DFT results

1. a-InGaZnO4 model prepared by cooling at 3 K/ps, Zn atom (bonded to 3 O; to 4 O without the defect; 1.93 Å from the defect) at an O vacancy (charge 0; the missing O was bonded to 1 Ga and 2 Zn; nearest metals Zn at 1.5 Å, Ga at 1.7 Å, Zn at 1.9 Å, Zn at 3.2 Å and Zn at 3.5 Å): r2SCAN (remark: not checked against measurements; a learned potential made the glass; with the core hole its sign may differ) initial-state contribution to the Zn 1s binding energy shift from the average over Zn atoms in the defect-free film 0.99 eV, Zn 1s BE shift (initial state only, same atom, defective minus pristine) 0.96 eV